Simulation summary

We ran MS2 on AuAgCs10O4Te2 [I4/mmm, No. 139] (remark: doubtful) and found that its electron band mass is 1.07 mₑ.
We ran PBEsol on a (0001)-oriented surface of Mo3W4Nb2 [P-3m1, No. 164] (8.2 Å thin film) and found that its calculated energy band gap is 0.00 eV.
We ran PBEsol+DMFT on a (001)-oriented surface of Pd6MnV2 [C2/m, No. 12] (7.7 Å thin film) and found that its largest local d moment surviving at long times in the paramagnet is 3.999 μ_B and its largest instantaneous d-electron local moment is 4.082 μ_B.
When a (001)-oriented surface of Bi4Pt2Rh [C2/m, No. 12] (12.1 Å thin film) is calculated with PBEsol, the density of states N(E) averaged over approximately EF ± 0.2 eV is 0.587 states/eV per atom.
We ran PET-OMAD-S (machine-learned potential) on a Cl_Se center (site 3 of 3) in Cd3MgSe3Te [P3m1, No. 156] (1 in every 12 substituted) and found that its substitution energy is 0.14 eV.
We ran N12 on a neutral V_S center in Mo2SSe2Te [P-6m2, No. 187] (calculated in a cell of 36 atoms) (remark: doubtful: the moment doesn't fit the electron count, so bands are partly filled on this k-mesh) and found that its total spin magnetic moment of the cell is 0.857 μ_B and its highest spin magnetic moment among all atomic sites is 0.200 μ_B.
When a Ba_Cs center (next to 6 H) in Cs3H2Br [P-3m1, No. 164] (1 in every 12 substituted) is calculated with r2SCAN0 (remark: doubtful: the k-mesh, or the interpolation on it, may be too coarse), the calculated widest DOS gap near the Fermi level EF is 3.805 eV.
When a (001)-oriented surface of NbZr2 [P4/nmm, No. 129] (11.3 Å thin film) is calculated with optB88-vdW, the work function Φ is 3.54 eV.